Simulation summary

Within RPBE, a (001)-oriented diamond-cubic germanium surface [Fd-3m, cubic] (H-terminated 10.0 Å slab) is found to have an ionization energy of 4.76 eV.